Computed values

Q: What does PBEsol give for RhCu7 in P-6m2, No. 187 (at a pressure of 10 GPa)?
A: The average volume per atom is 12.1 Å³/atom.

Q: What does HSE06 give for BeP2 in P21/c (+0.5% biaxial strain in the (010) plane)?
A: The maximum first-shell Be–neighbour separation r_max is 2.229 Å and the ε⊥ (normal to the (010) plane) is -0.236 %.

Task: estimate the PBEsol result for Hf6CN5 in C2/m, No. 12 (ε_[010] = -0.8%, uniaxial).
Answer: average volume per atom 11.4 Å³/atom

Task: estimate the HSE06 result for Y2S3 in P21/m, No. 11.
Answer: computed minimum vertical band gap 2.459 eV
In the lab, Y2S3 (monoclinic, P21/m) shows a band gap of 2.58 eV.

Q: What does PBEsol give for B5P2AsSb2 in Imm2?
A: The isotropic aggregate VP is 7.533 km/s, the transverse sound velocity vt of the polycrystalline aggregate is 4.759 km/s and the θD from the mean sound velocity is 641.8 K.

Q: What does PET-OMat-S (machine-learned potential) give for Co4Fe5Ni in P2/m (remark: without LO-TO splitting)?
A: The highest Γ-point phonon frequency is 289 cm^-1.

Q: What does PBEsol give for Cu2AlGaO4 in P-6m2, No. 187?
A: The computed minimum vertical band gap is 1.980 eV.

Q: What does MACE-MPA-0 (machine-learned potential) give for Ti2RuNiBi2 in I-42d, No. 122?
A: The G_Hill is 32.64 GPa, the Hill Young's modulus EH is 89.78 GPa, the second-order elastic constant C11 is 182.4 GPa, the second-order elastic constant C12 is 89.10 GPa, the second-order elastic constant C13 is 88.48 GPa and the second-order elastic constant C33 is 182.9 GPa.